Within transition-state theory on r2SCAN+rVV10, tris(cyclopentadienyl)lanthanum adsorbed on amorphous HfO₂ with 6.7 OH/nm² (in-plane cell area 1.19 nm², pressure of the gas 10 Pa) (remark: not checked against measurements; one patch of a glass that a learned potential made) is found to have a log10 of the equilibrium fractional coverage by the intact molecule, ignoring reactions (250 °C) of -0.3. GaCl3 adsorbed on a full inhibitor layer of (dimethylamino)trimethylsilane (bound by SiMe3(NMe2) + H* → SiC3H9* + C2H7N; 2.8 per nm²) on amorphous SiO₂ with 4.1 OH/nm² (in-plane cell area 1.45 nm², pressure of the gas 10 Pa) was studied in transition-state theory on ωB97M-V//r2SCAN+rVV10 (remark: not checked against measurements; one patch of a glass that a learned potential made; the slab has a lower form; with estimated vibrations), where its log10 of the equilibrium fractional coverage by the intact molecule, ignoring reactions (250 °C) equals -7.1. MoCl5 adsorbed on a full inhibitor layer of butylamine (bound by BuNH2 → C4H10N* + ½ H2; 5.6 per nm²), less one molecule per cell, on bare TiN(100) (1.78 nm² cell, gas at 10 Pa) was studied in transition-state theory on rev-vdW-DF2//r2SCAN+rVV10 (remark: not checked against measurements; with estimated vibrations), where its log10 of the equilibrium fractional coverage by the intact molecule, ignoring reactions (400 °C) equals 0.0. Within transition-state theory on optB88-vdW//r2SCAN+rVV10, tetrakis(dimethylamido)molybdenum adsorbed on a full inhibitor layer of aniline (bound by aniline → C6H6N* + ½ H2; 2.7 per nm²) on bare W(110) (1.48 nm² cell, gas at 10 Pa) (remark: not checked against measurements; with estimated vibrations) is found to have a log10 of the equilibrium fractional coverage by the intact molecule, ignoring reactions (250 °C) of -6.0.